Simulation summary

Formula & Space group & System & Theory & Remark & Result \\
\hline
monoclinic Nb6C5(110) slab & C2/m & 13.5 Å film & PBE & doubtful: it includes the strain energy of another functional's geometry & surface energy σ 2.68 J m-2 \\
B1 PbTe(001) slab & - & 9.7 Å film & LDA & - & surface energy σ 0.34 J m-2 \\
TaP4(101) slab & P4/mmm & 5.4 Å film & AM05 & - & electronic density of states near the Fermi level (within about 0.2 eV) 0.447 states/eV per atom \\
TiSnSe4 & C2/m & - & PW91 & - & electronic density of states near the Fermi level (within about 0.2 eV) 0.347 states/eV per atom \\
SnSiGeO6 & P1 & - & rigid-ion Morse (force field) & - & aggregate shear-wave velocity VS 1.912 km s⁻¹; Debye temperature ΘD from the average sound velocity 246.6 K \\
Zr & Cmcm & under -1.5% of biaxial strain in the (10-10) plane & PBE & - & lattice constant a 3.174 angstrom; lattice parameter b 5.688 angstrom; cell parameter along the c axis 5.096 angstrom \\
In2AlAs2Sb(010) slab & Imm2 & 6.5 Å film & HSE06 & - & calculated energy gap 0.46 eV \\
CuAl2(010) slab & Cmmm & 5.8 Å film & PBEsol & - & workfunction 4.47 eV \\